- ScAu on c-BN(110): r2SCAN with HSE06 band edges (remark: this method failed its lab check) Schottky barrier Φn 2.85 eV, Schottky barrier Φp 2.93 eV
- TiSi2(111) [Fddd] contact to trigonal SiO2(01-11): r2SCAN+rVV10 with HSE06 band edges (remark: this method failed a lab check: a barrier's change between two metals on one substrate) Schottky barrier Φn 3.81 eV, Schottky barrier Φp 4.06 eV
- AlN(10-10)/YIr2 interface: r2SCAN with HSE06 band edges (remark: this method failed its lab check) Schottky barrier Φn 3.18 eV, Schottky barrier Φp 2.43 eV
- Co2MnSi(110) contact to SiC(110) [F-43m]: r2SCAN+rVV10 with HSE06 band edges (remark: this method failed a lab check: a barrier's change between two metals on one substrate) Schottky barrier Φn 0.79 eV, Schottky barrier Φp 1.44 eV